bare Pt(111), surface Pt atom (bonded to 9 Pt, and to N of the adsorbate; 0.2 Å above the adsorbate-free surface's top heavy atom; one of 2 alike) beside intact adsorbed Hf(NMe2)4, coverage 0.94 per nm² / PBEsol ΔSCF on r2SCAN+rVV10 geometries (remark: its lab check passed, but had no case like this) / BE(Pt 4f7/2) relative to the Fermi edge with single-line experimental calibration 71.50 eV / ΔE_B(Pt 4f7/2) relative to the substrate line 0.43 eV